First-principles data

| Crystal | Symmetry | Case | Theory | Remark | Isotropic ¹³C hyperfine coupling constant [MHz] | Dipolar ¹³C hyperfine coupling constant T (A∥ = a_iso + 2T) [MHz] | net spin within the atom's Voronoi cell [electrons] | s-orbital spin population in the atom's PAW sphere [electrons] | p-orbital spin population in the atom's PAW sphere [electrons] |
|---|---|---|---|---|---|---|---|---|---|
| cubic diamond (carbon) | - | NV center, charge 0, spin 1/2, about Cs symmetry, nucleus: C with 4 C at 1.53 to 1.55 Å, 4.41 Å from the atom with the most spin | DFT-HSE06 | may be spin-contaminated | -26.6 | -4.07 | -0.033 | -0.004 | -0.021 |
| 4H-silicon carbide | P63mc | Au replacing Si, 4H polytype, charge +1, spin 1, on the hexagonal site of Si, about Cs symmetry, nucleus: C with 4 Si at 1.88 to 1.89 Å, 6.38 Å from the atom with the most spin, mean of 3 alike | DFT-HSE06 | the ground state is unsure | 6.86 | 1.98 | 0.035 | 0.003 | 0.021 |